MoRu3 (P-6m2, hexagonal) by r²SCAN → mean atoms-in-molecules (AIM) charge on Mo 0.45 e, mean atoms-in-molecules (AIM) charge on Ru -0.15 e